Calculated properties

Task: estimate the PBE result for CdZnNbVO7 in P1.
Answer: mean bond length at the Nb site for 4-fold coordination 1.893 angstrom

Task: estimate the PBE result for K3Ag6Nb2PS12 in I222.
Answer: mean bond length at the Nb site for 4-fold coordination 2.296 angstrom